First-principles data

formula  space group  system  theory  remark  result
ReSi₅N₈  P1, No. 1  far pair  GGA-PBEsol  doubtful: the reference from which the result counts may be unsound  interaction energy of the pair (negative for attraction) 0.341 eV
ordered TaSe₀.₂₅S₁.₇₅  R3m, No. 160  -  DFT-LDA  -  density of states within about 0.4 eV of the Fermi level 0.461 states/eV per atom
In₅Ga₂Sb₇  F222, No. 22  -  r2SCAN meta-GGA  -  lattice constant a 3.194 Å; lattice constant b 8.121 Å; lattice constant c 57.02 Å
Ta₇VC₈  P1̄, No. 2  neutral carbon vacancy (site 3 of 4), 32-atom cell, from the pure elements  r2SCAN meta-GGA  -  formation energy 0.71 eV